We ran harmonic transition-state theory on optB88-vdW//rev-vdW-DF2 on the reaction Ru(Me-amd)(CO)* → Ru(CO)* + Me-amd* on Ru(10-15) (Me-amd: N,N'-dimethylacetamidinate) (remark: the same calculation in rev-vdW-DF2 missed its lab check on barriers) and found that its log10 of the forward rate constant in s⁻¹ (200 °C) is 7.4, its log10 of the forward rate constant in s⁻¹ (300 °C) is 8.4, its log10 of the forward rate constant in s⁻¹ (400 °C) is 9.1 and its log10 of the backward rate constant in s⁻¹ (300 °C, per site at unit coverages) is 5.7.